Simulation summary

## HfNi2Ga in Fm-3m, (110) surface, 8.5 Å film
HSE06 results
calculated VBM–CBM gap: 0.0 eV

## NbRb3Se3Te in R3m, V_Nb^×, 32-atom cell
HISS results
calculated maximum bandgap in the neighbourhood of the Fermi energy: 1.442 eV
calculated E_LUMO − E_HOMO: 1.442 eV
total spin moment m_s of the cell: 1 μB
largest on-site spin moment: 0.415 μB

## Al4GaIr5 in P4/mmm, Ga_Ir^× (site 1 of 3), 40-atom cell, from the pure elements
HSE06 results
remark: doubtful: it includes the strain energy of another functional's geometry
formation energy: 3.4 eV

## L12 Rh3Ta, vanadium substituting for Rh, 1 in 24
r2SCAN results
electronic density of states near the Fermi level (within about 0.4 eV): 0.554 states/eV per atom
spin polarisation of the electronic states near the Fermi level: 4.76 %
total spin moment m_s of the cell: 1.133 μB
largest on-site spin moment: 1.115 μB

## (010) AlIn4N5 surface in Cm, 3.4 Å film
HISS results
remark: doubtful: the cells may differ in a second way, such as a distortion that only some of them made, so their differences needn't come from the stated change
ionization potential (IP): 6.0 eV

## half-Heusler NiTiSb, Pb_Sb, 1 in 8
vdW-DF2 results
electronic density of states near the Fermi level (within about 0.4 eV): 1.463 states/eV per atom

## (001) InKGe2O6 surface in C2/c, 5.4 Å film
r2SCAN results
ionization potential (IP): 6.2 eV

## TiZr3S8 in R-3m, freestanding sheet, 2 layers
r²SCAN+rVV10 results
cleavage energy E_cl: 0.3 J/m^2